Calculated properties

## Ti(N(CH3)2)2(NH3)Cl adsorbed on N/Ti-terminated TiN(100)
rev-vdW-DF2 results
length of the Ti–Cl bond in the adsorbed state: 2.40 Å